Computed values

compound, space group, case, theory, remark, E_f [eV per atom], observed
KLiMn3O7, Fmmm, -, PBE+U, -, -1.96, -
MgMn2Se4, Fd-3m, spins ferromagnetic, GGA-PBE, doubtful: it includes the strain energy of another functional's geometry, -0.49, -
MnVAlO4, Imma, -, PBE+U, -, -2.73, -
WMo3S8, P-6m2, -, DFT-LDA, doubtful: it includes the strain energy of another functional's geometry, -1.07, -
VMoSe4, P-6m2, -, PBE+D3(BJ), -, -0.69, -
dicobalt phosphide (Co2P), Fm-3m, -, DFT-LDA, -, -0.71, "Co2P (Pnma): formation enthalpy = -196 kJ/mol, or -0.677 eV/atom (298 K)"
Pb4GeSn3, P2, -, PET-OMat-S (machine-learned potential), -, 0.19, -
Ti2TaRh6Pt3, Pmm2, -, r²SCAN, -, -0.78, -
In2GaAlO6, Cm, -, GGA-PBEsol, -, -1.97, -
Ga6P5As, Cm, -, optB88-vdW, -, -0.40, -
Y4PN3, Pm-3m, -, GGA-PBE, -, -1.43, -
SrAl2TiO6, P4/mmm, -, SCAN, doubtful: it includes the strain energy of another functional's geometry, -2.98, -
PtZnSn2, P-3m1, -, SevenNet-0 (machine-learned potential), -, -0.41, -
Cd3S2Se, P3m1, -, GGA-PBEsol, -, -0.59, -
ThSbTe, P4/nmm, -, r2SCAN+SOC, -, -1.21, -
TiSiC2, P3m1, -, RPBE, doubtful: it includes the strain energy of another functional's geometry, -0.13, -
MnFe2Ni3, P2/m, -, PET-OMat-S (machine-learned potential), -, -0.04, -
CuGaW2O8, P2, -, GGA-PBEsol, -, -1.91, -
La3TiAl2O9, Cmmm, -, DFT-LDA, doubtful: it includes the strain energy of another functional's geometry, -3.62, -
W7Ta, P-4m2, -, PET-OMat-S (machine-learned potential), -, 0.08, -
GaAl3Sb2As2, R3m, -, PET-OMAD-S (machine-learned potential), -, -0.22, -
Ir3Co2Al5, C2/m, -, GGA-PBE, -, -0.80, -
Ge4SSeTe2, P1, -, r²SCAN, doubtful: it includes the strain energy of another functional's geometry, -0.09, -
Zr3SiO8, Amm2, -, r²SCAN, -, -3.35, -